DFT results

crystal	space group	case	expt.	functional	remark	result
V3Se	Pm-3n, No. 223	-	-	PET-OMat-S (machine-learned potential)	without LO-TO splitting	ω_max(Γ) 286 cm⁻¹
Sr2CaPbTe4	P2/m	+1.5% uniaxial strain along [001]	-	DFT-LDA	-	cell volume per atom 33.5 Å³/atom
InAlN2	R3m	+1.5% biaxial strain in the (10-10) plane	Al0.5In0.5N (alloy, wurtzite, P63mc): optical gap 2.56 eV (film, sputtered on sapphire, degenerate n-type 10^20-10^21 cm-3, Burstein-Moss shifted)	LAK	-	computed band gap Eg 1.36 eV
HfMoGe	Pnma, No. 62	(100)-plane biaxial strain: +4.5%	-	TM	-	electronic DOS in a window of about ±0.4 eV centered on the Fermi energy 0.506 states/eV per atom
AgZn2Al	I-4m2, No. 119	-	-	PET-OMat-S (machine-learned potential)	without LO-TO splitting	ω_max(Γ) 227 cm⁻¹
Sc3ZnC	Pm-3m, No. 221	-	-	HSE	-	cell volume per atom 18.3 Å³/atom
SrNiGeN	P4/nmm, No. 129	-	-	r2SCAN+rVV10	-	cell volume per atom 16.1 Å³/atom
MgNb2O5	Cmcm, No. 63	-	-	HSE	-	computed band gap Eg 1.09 eV
VCuPd2	P4/mmm, No. 123	-	-	HSE	-	electronic DOS in a window of about ±0.4 eV centered on the Fermi energy 0.626 states/eV per atom; max. Γ phonon freq. (computed cell) 263.3 cm⁻¹
Nb2Ge	P-62m, No. 189	-	Nb2Ge (phase not stated): band gap 0 eV (a metal, no gap)	HSE	-	computed band gap Eg 0.00 eV
Hg2Zn2Se3S	C2	-	-	HSE	-	formation energy -0.59 eV atom⁻¹
HgCd4SeTe4	R3m, No. 160	(0001)-plane biaxial strain: -0.75%	-	GGA-PBEsol	-	lowest q = 0 optical phonon frequency ν_opt (minus sign if imaginary) 17.95 cm⁻¹
BaLa	P-3m1, No. 164	-	-	PET-OMat-S (machine-learned potential)	-	K0 15 GPa
BaPtZn2Ga	I4mm, No. 107	-	-	r²SCAN	-	cell volume per atom 21.4 Å³/atom
ZrCdNAs	R-3m, No. 166	-	-	PET-OMat-S (machine-learned potential)	-	formation energy -0.71 eV atom⁻¹
RbCuSeTe2	C2/c, No. 15	-	-	r²SCAN	-	density 5.294 g/cm3; mean nearest-neighbour distance 2.763 Å; a 7.345 Å; lattice constant b 10.77 Å; lattice parameter c 7.858 Å; angle β between the conventional lattice vectors a and c 102.8 deg
Nb2AgCl12	P-1, No. 2	-	-	HSE06+D3(BJ)	-	computed band gap Eg 0.00 eV
SbAs3S2Se4	Cm, No. 8	-	-	r2SCAN+D3(BJ)	-	density 4.945 g/cm3; mean nearest-neighbour distance 2.456 Å; a 19.13 Å; lattice constant b 3.751 Å; lattice parameter c 6.869 Å; angle β between the conventional lattice vectors a and c 98.17 deg
Au2Al2SeS3	Cm, No. 8	-	-	r²SCAN	-	formation energy -0.70 eV atom⁻¹
Sr2PdGe	Amm2	-	-	LDA+SOC	doubtful: it includes the strain energy of another functional's geometry	formation energy -0.62 eV atom⁻¹
LaIrSi3	I4mm, No. 107	-	-	PET-OMat-S (machine-learned potential)	without LO-TO splitting	ω_max(Γ) 375 cm⁻¹
TiV2C2	C2/m	-	-	HSE12s	-	computed band gap Eg 0.00 eV
La2CuNi2	Immm, No. 71	-	-	r2SCAN+rVV10	-	cell volume per atom 19.2 Å³/atom
Ca2AuMg	P4/mmm, No. 123	-	-	DFT-LDA	-	electronic DOS in a window of about ±0.2 eV centered on the Fermi energy 0.772 states/eV per atom; average electron speed at the Fermi level 4.852 10⁵ m/s